r2SCAN+SOC run on Pb₃S₄Sn (C2/m), (010) slab, film thickness 10.4 Å (remark: doubtful: it includes the strain energy of another functional's geometry) finished: γ_surf = 0.44 J m⁻²